Simulation summary

Crystal, Space group, Method, Remark, Enthalpy of mixing ΔH_mix from the P4/mmm end members Ti2CoPd and Ti2NiPd [meV per atom]
Ti6Co2NiPd3, Cmmm, mBEEF, doubtful: it includes the strain energy of another functional's geometry, 1.529